Computed values

With HISS, we obtain for Nb$_{5}$Fe intermetallic (space group P4/mmm, no. 123) (+1.6% biaxial (001) strain at constant perpendicular cell length) an average DOS within approximately ±0.2 eV of the Fermi level of 0.761 states/eV per atom, a near-E$_{F}$ spin polarization of 12.53 %, a maximum site-projected spin moment of 2.973 μB, a strain-induced change in total energy of 9.909 meV/atom and an average in-plane stress (tensile positive) of 5.533 GPa.

With WC, we obtain for MgCN$_{2}$ (space group R$\bar{3}$m, no. 166) (under biaxial strain of -1% in the (0001) plane) a computed electronic band gap of 3.6 eV.